Simulation summary

1. α-alumina, W in an interstitial position, spin magnetic moments of 0 and 1 μB in charge states 0 and -1, respectively: HISS (remark: a lower electronic state was found; one charge is never the lowest (negative U); one vibration describes it poorly; from an extrapolated curve; such values missed their lab check) Huang–Rhys S of the final charge state -1 after a vertical transition at the geometry of charge state 0 53
2. zinc-blende gallium arsenide [F-43m, cubic], vacancy-Se pair (Vac<sub>As</sub>–Se<sub>As</sub>), spin magnetic moments of 0 and 1 μB in charge states +2 and +1, respectively: DD-r2SCAN (remark: one charge is never the lowest (negative U); the pair isn't bound at some charges; one vibration describes it poorly; such values missed their lab check) Huang–Rhys S of the final charge state +2 after a vertical transition at the geometry of charge state +1 47, 1D effective phonon energy ħΩ, charge +2, +2/+1 CCD 12 meV, Huang–Rhys S of the final charge state +1 after a vertical transition at the geometry of charge state +2 35, 1D effective phonon energy ħΩ, charge +1, +2/+1 CCD 15 meV
3. InGaZnO4 [P2/m], Ga on Zn's site next to interstitial O, with its cations ordered, net spin 0 μB at charge +1 and 1 μB at charge 0, in a metastable form at charge +1: HSE06 (remark: a lower electronic state was found; one charge is never the lowest (negative U); the pair isn't bound at some charges; one vibration describes it poorly; from an extrapolated curve; such values missed their lab check) Huang–Rhys S of the final charge state 0 after a vertical transition at the geometry of charge state +1 130
4. β-silicon nitride, substitutional C on the Si site, spin magnetic moments of 0 and 1 μB in charge states -2 and -3, respectively: r2SCAN (remark: one charge is never the lowest (negative U); one vibration describes it poorly; such values missed their lab check) Huang–Rhys S of the final charge state -2 after a vertical transition at the geometry of charge state -3 25, 1D effective phonon energy ħΩ, charge -2, -2/-3 CCD 57 meV, 1D effective phonon energy ħΩ, charge -3, -2/-3 CCD 53 meV, PL band width W(0 K) for hole capture by the -3 state 0.42 eV
5. low quartz (silica), substitutional Ag on the Si site, spin magnetic moments of 0 and 1 μB in charge states -1 and -2, respectively: HISS (remark: a lower electronic state was found; one vibration describes it poorly; such values missed their lab check) Huang–Rhys S of the final charge state -1 after a vertical transition at the geometry of charge state -2 73, 1D effective phonon energy ħΩ, charge -1, -1/-2 CCD 15 meV, Huang–Rhys S of the final charge state -2 after a vertical transition at the geometry of charge state -1 88, 1D effective phonon energy ħΩ, charge -2, -1/-2 CCD 17 meV, emission linewidth at 0 K for electron capture by the -1 charge state 0.50 eV, PL band width W(0 K) for hole capture by the -2 state 0.51 eV
6. m-hafnium oxide, Si-Si pair (Si<sub>Hf</sub>–Si<sub>Hf</sub>), spin magnetic moments of 0 and 1 μB in charge states 0 and -1, respectively: HISS (remark: one charge is never the lowest (negative U); one vibration describes it poorly; such values missed their lab check) Huang–Rhys S of the final charge state 0 after a vertical transition at the geometry of charge state -1 54, 1D effective phonon energy ħΩ, charge 0, 0/-1 CCD 48 meV, 1D effective phonon energy ħΩ, charge -1, 0/-1 CCD 32 meV
7. cubic yttrium oxide, substitutional Ge on the Y site, 6-fold O-coordinated Y site, mean distance 2.28 Å, total magnetic moment 1 μB for q = 0 and 0 μB for q = -1: DD-r2SCAN (remark: one charge is never the lowest (negative U); one vibration describes it poorly; such values missed their lab check) Huang–Rhys S of the final charge state 0 after a vertical transition at the geometry of charge state -1 28, 1D effective phonon energy ħΩ, charge 0, 0/-1 CCD 51 meV, Huang–Rhys S of the final charge state -1 after a vertical transition at the geometry of charge state 0 61, 1D effective phonon energy ħΩ, charge -1, 0/-1 CCD 25 meV, emission linewidth at 0 K for electron capture by the 0 charge state 0.47 eV